With r2SCAN, we obtain for BaPd2GeAs [I4mm] an E<sub>form</sub> of -0.77 eV atom⁻¹.
Calculations on anti-CdI2-type Ti<sub>2</sub>O [P-3m1] with PBEsol yield an E<sub>form</sub> of -1.91 eV atom⁻¹.
With r2SCAN, we obtain for LaAu<sub>7</sub>Zn<sub>5</sub> [Imm2] an E<sub>form</sub> of -0.40 eV atom⁻¹.
Calculations on YAgBi2 [P4/nmm] with vdW-DF-cx yield an E<sub>form</sub> of -0.51 eV atom⁻¹.
With r2SCAN+rVV10, we obtain for CaIr [R-3m] an E<sub>form</sub> of -0.27 eV atom⁻¹.
With r2SCAN+rVV10, we obtain for Bi<sub>3</sub>InS<sub>6</sub> [R3m] an E<sub>form</sub> of -0.50 eV atom⁻¹.
With r2SCAN, we obtain for Tl<sub>3</sub>NbO<sub>4</sub> [P6<sub>3</sub>] an E<sub>form</sub> of -1.71 eV atom⁻¹.
Calculations on MnW<sub>23</sub>N<sub>48</sub> [C222] with r2SCAN yield an E<sub>form</sub> of -0.25 eV atom⁻¹.
Calculations on SnTa2O6 [Pnma] with r2SCAN yield an E<sub>form</sub> of -2.69 eV atom⁻¹.
In the lab, Ta2O5 (phase not stated) shows a formation enthalpy of -489 kcal/mol, or -3.029 eV/atom (298 K). Calculations on Ta<sub>2</sub>O<sub>5</sub> [Pmmn] with HSE06 yield an E<sub>form</sub> of -2.94 eV atom⁻¹.
With r2SCAN, we obtain for SbN [Fm-3m] (no spin) an E<sub>form</sub> of 0.95 eV atom⁻¹.
Calculations on Ag<sub>2</sub>CdSiTe<sub>2</sub>Se<sub>2</sub> [C2] with r2SCAN+rVV10 yield an E<sub>form</sub> of -0.29 eV atom⁻¹.
With r2SCANh, we obtain for IrAsSe [P2<sub>1</sub>3] an E<sub>form</sub> of -0.69 eV atom⁻¹.
As measured, CaBr2 (Pnnm) has a formation enthalpy of -683 kJ/mol, or -2.36 eV/atom (CaCl2 type). Calculations on orthorhombic CaBr<sub>2</sub> with r2SCAN+rVV10 yield an E<sub>form</sub> of -2.29 eV atom⁻¹.
Calculations on Cd<sub>8</sub>Zn<sub>3</sub>ReTe<sub>12</sub> [P1] with r2SCAN+rVV10 yield an E<sub>form</sub> of -0.33 eV atom⁻¹.
Calculations on LiReO<sub>2</sub>F<sub>4</sub> [P-42<sub>1</sub>m] with r2SCAN+rVV10 yield an E<sub>form</sub> of -2.45 eV atom⁻¹.
With r2SCAN, we obtain for Zr<sub>5</sub>VSb<sub>2</sub> [I4/mcm] an E<sub>form</sub> of -0.56 eV atom⁻¹.
Calculations on La<sub>16</sub>Pd<sub>31</sub>PtB<sub>32</sub>C<sub>16</sub> [I-42m] with r2SCAN yield an E<sub>form</sub> of -0.58 eV atom⁻¹.
With r2SCANh, we obtain for Bi<sub>3</sub>Nb<sub>12</sub>BO<sub>36</sub> [Cm] an E<sub>form</sub> of -2.60 eV atom⁻¹.
Calculations on Nd5Bi3 [P63/mcm] with r2SCAN yield an E<sub>form</sub> of -0.95 eV atom⁻¹.
With r2SCAN+U+rVV10, we obtain for tetragonal TiSnO<sub>3</sub> an E<sub>form</sub> of -2.48 eV atom⁻¹.
Calculations on Y3Au3Bi4 [I-43d] with r2SCAN yield an E<sub>form</sub> of -0.75 eV atom⁻¹.
With r2SCAN, we obtain for Ca<sub>3</sub>Cu<sub>3</sub>Ga<sub>8</sub> [Immm] an E<sub>form</sub> of -0.42 eV atom⁻¹.
With r2SCAN, we obtain for MgCu<sub>5</sub>Ga<sub>7</sub> [Imm2] an E<sub>form</sub> of -0.08 eV atom⁻¹.